First-principles data

With DFT-PBEsol, we obtain for MgTlBiCl$_{6}$ (P312) (+1.2% (11$\bar{2}$0) biaxial strain) a static k value of 11.
With DFT-PBEsol, we obtain for BeZn$_{2}$SeTe$_{2}$ (P6$_{3}$mc) (remark: doubtful) a static k value of 10.